Simulation summary

r²SCAN run on NbAl3 [I4/mmm], Mn on Al's site, the lowest of the inequivalent sites finished: Mn Bader charge = -0.17 e, local magnetic moment on Mn = 3.69 μ_B, V_rel = 1.2 Å3, shortest Mn-Al interatomic distance = 2.69 Å, shortest Mn-Nb interatomic distance = 2.90 Å